| compound | symmetry | system | method | remark | result |
|---|---|---|---|---|---|
| Fe12Al3Ga | Imm2 | spins alternating (010) planes | PBEsol | - | density of electronic states g(E) within roughly 0.4 eV on either side of the Fermi level 1.244 states/eV per atom; spin polarization ratio near the Fermi energy 2.06 %; largest atomic spin magnetic moment 1.549 μB; relative energy vs. the run started from ferromagnetic order 103.5 meV per Fe atom |
| FePdSe<sub>4</sub> | R-3 | - | HISS | - | density of electronic states g(E) within roughly 0.4 eV on either side of the Fermi level 0.332 states/eV per atom |
| Nb<sub>7</sub>Ni | R-3m | uniaxially strained by +0.5% along [11-20] | r2SCAN | - | density of electronic states g(E) within roughly 0.4 eV on either side of the Fermi level 0.941 states/eV per atom; ΔE vs. the undeformed cell 0.166 meV per atom; uniaxial stress (tension positive) 0.656 GPa |
| Ru<sub>5</sub>Pt<sub>2</sub>Si<sub>2</sub>Ge<sub>2</sub> | P3m1 | - | r2SCAN | - | density of electronic states g(E) within roughly 0.4 eV on either side of the Fermi level 0.726 states/eV per atom |
| CrCo<sub>3</sub>Sb<sub>4</sub> | P-3m1 | moments aligned ↑↑↓ | r2SCAN | - | density of electronic states g(E) within roughly 0.4 eV on either side of the Fermi level 0.580 states/eV per atom; spin polarization ratio near the Fermi energy 1.34 %; largest atomic spin magnetic moment 3.106 μB |
| MnRh<sub>2</sub>Cd<sub>4</sub> | P4/mmm | - | HSE06 | - | density of electronic states g(E) within roughly 0.4 eV on either side of the Fermi level 0.341 states/eV per atom; largest atomic spin magnetic moment 4.548 μB |
| WO<sub>2</sub> (tungsten dioxide) | Pbcn | keeping the SnO<sub>2</sub> lattice | vdW-DF | - | density of electronic states g(E) within roughly 0.4 eV on either side of the Fermi level 0.533 states/eV per atom |
| Y2Co6Al3B | P-6m2 | -3% uniaxial strain along [0001], other dimensions held | r2SCAN | - | density of electronic states g(E) within roughly 0.4 eV on either side of the Fermi level 0.670 states/eV per atom; largest atomic spin magnetic moment 0.736 μB |
| ordered Zr<sub>2</sub>Al<sub>0.5</sub>In<sub>0.5</sub> | Pmma | - | HSE12s | - | density of electronic states g(E) within roughly 0.4 eV on either side of the Fermi level 0.797 states/eV per atom |
| W2Mo2CrC5 | Cm | - | mBEEF | - | density of electronic states g(E) within roughly 0.4 eV on either side of the Fermi level 0.232 states/eV per atom |
| Pb<sub>5</sub>Ge<sub>4</sub>Si<sub>7</sub> | Pm | +5.4% shear deformation between [010] and [001] | BEEF-vdW | - | density of electronic states g(E) within roughly 0.4 eV on either side of the Fermi level 0.229 states/eV per atom |
| T′-La438 | - | pressurized to 8 GPa | PBEsol | - | density of electronic states g(E) within roughly 0.4 eV on either side of the Fermi level 0.290 states/eV per atom |
| HfZr5C3N3 | Cm | -3.6% biaxial strain in the (001) plane, other dimensions held | LAK | - | density of electronic states g(E) within roughly 0.4 eV on either side of the Fermi level 0.254 states/eV per atom |
| Cr<sub>3</sub>FeCo<sub>4</sub> | P2/m | - | PBEsol | - | density of electronic states g(E) within roughly 0.4 eV on either side of the Fermi level 1.075 states/eV per atom; energy relative to the Fmm2 ordering 6.477 meV per atom |
| RuCo<sub>2</sub>Ni<sub>2</sub>Si<sub>10</sub> | R3m | -3.6% (0001) biaxial strain | r2SCAN | - | density of electronic states g(E) within roughly 0.4 eV on either side of the Fermi level 0.238 states/eV per atom; ΔE vs. the undeformed cell 39.91 meV per atom; mean in-plane stress σ<sub>∥</sub> (positive = tensile) -12.79 GPa |
| PtSn<sub>2</sub>Nb<sub>2</sub>S<sub>10</sub> | P-3m1 | pressurized to 4 GPa | SG4 | - | density of electronic states g(E) within roughly 0.4 eV on either side of the Fermi level 0.268 states/eV per atom |
| tetragonal MoFeSr2O6 | P4/mmm, No. 123 | P4/mmm configuration, 33% heteroatomic pairs | BEEF-vdW | - | density of electronic states g(E) within roughly 0.4 eV on either side of the Fermi level 0.339 states/eV per atom; spin polarization ratio near the Fermi energy -24.61 %; largest atomic spin magnetic moment 3.333 μB |
| Mn<sub>3</sub>Cr<sub>5</sub>Fe<sub>3</sub>Si<sub>5</sub> | R3m | biaxially strained by +3% in the (0001) plane, cell otherwise fixed | r2SCAN+rVV10 | doubtful: the cells may be in different spin or electronic states, so their differences needn't come from the stated change | density of electronic states g(E) within roughly 0.4 eV on either side of the Fermi level 0.590 states/eV per atom |
| VSe<sub>5</sub> | Cmcm | FM | rev-vdW-DF2 | doubtful | density of electronic states g(E) within roughly 0.4 eV on either side of the Fermi level 0.306 states/eV per atom |
| Fe<sub>2</sub>Rh<sub>8</sub>Zn<sub>2</sub>SnPb<sub>3</sub> | I4/mmm | - | PBEsol | - | density of electronic states g(E) within roughly 0.4 eV on either side of the Fermi level 0.698 states/eV per atom; spin polarization ratio near the Fermi energy -55.23 %; largest atomic spin magnetic moment 3.170 μB |
| Pt<sub>2</sub>Ni<sub>3</sub>TiAl<sub>6</sub> | Amm2 | - | MS-B86bl | - | density of electronic states g(E) within roughly 0.4 eV on either side of the Fermi level 0.450 states/eV per atom |
| Zr<sub>12</sub>AlSi<sub>5</sub>C<sub>6</sub> | P-62m | - | r2SCAN | - | density of electronic states g(E) within roughly 0.4 eV on either side of the Fermi level 0.340 states/eV per atom |
| BaSrCa<sub>2</sub>Zn<sub>4</sub>Sn<sub>4</sub> | C2/m | - | r2SCAN | doubtful | density of electronic states g(E) within roughly 0.4 eV on either side of the Fermi level 0.210 states/eV per atom |
| La<sub>6</sub>TaO<sub>12</sub> | R-3 | - | TM | - | density of electronic states g(E) within roughly 0.4 eV on either side of the Fermi level 0.837 states/eV per atom |
| Hf<sub>2</sub>Ta<sub>2</sub>S<sub>5</sub>Se<sub>3</sub> | P3m1 | pressurized to 6 GPa | r2SCAN | - | density of electronic states g(E) within roughly 0.4 eV on either side of the Fermi level 0.317 states/eV per atom |
| Sc<sub>3</sub>BiN<sub>2</sub> | P6<sub>3</sub>/mmc | keeping the Sc<sub>3</sub>InN<sub>2</sub> lattice | TM | - | density of electronic states g(E) within roughly 0.4 eV on either side of the Fermi level 0.383 states/eV per atom |
| Gd<sub>3</sub>AlO | P-4m2 | pressurized to 3 GPa | r2SCAN+SOC | - | density of electronic states g(E) within roughly 0.4 eV on either side of the Fermi level 0.493 states/eV per atom; largest atomic spin magnetic moment 6.905 μB; largest single-atom μ<sub>orb</sub> (magnitude) 0.014 μB |
| Hf<sub>5</sub>Ge<sub>3</sub> | P6<sub>3</sub>/mcm | pressurized to 8 GPa | MVS | - | density of electronic states g(E) within roughly 0.4 eV on either side of the Fermi level 0.412 states/eV per atom |
| BaPdRhGe<sub>2</sub> | F222 | pressurized to 1 GPa | PBEsol | - | density of electronic states g(E) within roughly 0.4 eV on either side of the Fermi level 0.600 states/eV per atom |
| Nb<sub>2</sub>Mo<sub>3</sub>Se<sub>10</sub> | Cm | - | OFR2 | - | density of electronic states g(E) within roughly 0.4 eV on either side of the Fermi level 0.312 states/eV per atom |
| La<sub>3</sub>TiSb<sub>5</sub> | P6<sub>3</sub>/mcm | - | EV93 | doubtful: the k-mesh, or the interpolation on it, may be too coarse | density of electronic states g(E) within roughly 0.4 eV on either side of the Fermi level 0.434 states/eV per atom |
| C<sub>12</sub>H<sub>36</sub>Br<sub>2</sub>P<sub>4</sub>Tc | I-42m | - | PBEsol | - | density of electronic states g(E) within roughly 0.4 eV on either side of the Fermi level 0.059 states/eV per atom; spin polarization ratio near the Fermi energy -72.34 %; largest atomic spin magnetic moment 0.896 μB |